First-principles data

formula & system & theory & remark & result \\
\hline
a-In-Ga-O (cation ratio In:Ga = 3:1) & O atom (bonded to 4 In at 2.07 to 2.30 Å), pristine, quenched model 1 & r2SCAN & such values missed their lab check; a learned potential made the glass & oxygen-17 quadrupolar coupling C_Q 3.27 MHz; EFG asymmetry parameter η 0.48 \\
amorphous In-Ga-Zn-O (In:Ga:Zn = 2:1:3) & O atom (bonded to 2 In and 1 Zn; 3.79 Å from the defect) at an O vacancy holding one H (charge +1; as H on metal; the missing O was bonded to 1 In, 2 Ga and 1 Zn; nearest metals Ga at 1.8 Å, Zn at 2.0 Å, Ga at 2.3 Å, In at 2.6 Å and In at 3.3 Å) & LAK on r2SCAN geometries & such values missed their lab check; a learned potential made the glass & oxygen-17 quadrupolar coupling C_Q -4.26 MHz \\